crystal	space group	theory	remark	result
Ga7AlN8(10-10) surface	P3m1	DFT-r2SCAN	-	surface energy 1.89 J/m2
ternary skutterudite Ge3Ir2Se3	-	r²SCAN+rVV10	without LO-TO splitting	highest zone-center phonon 315 cm-1
Ni2ZnB	C2/m	phonons alone in r²SCAN, at 300 K	-	mean free path of electrons at 300 K in r2SCAN, with any correction for spin-orbit coupling 9.4 nm; phonon-limited resistivity at 300 K 13.33 μΩ cm
Y4C2Cl5	Immm	DFT-r2SCAN	-	formation energy -1.86 eV/atom
TiV2N	P4/nmm	DFT-r2SCAN	-	share of sunlight that a flat surface absorbs 41 %; transmittance of daylight through a film 200 nm thick 0.00 %; plasmonic quality −ε1/ε2 at 555 nm 0.01; reflectance at 555 nm 54 %
Ti3Tc2Sn	P4/mmm	DFT-r2SCAN	-	formation energy -0.52 eV/atom
ZnScGaO4	R3m	r²SCAN+rVV10	without LO-TO splitting	highest zone-center phonon 671 cm-1
BaNb8O14(110) surface	Pbam	DFT-r2SCAN	may be polar	surface energy 1.33 J/m2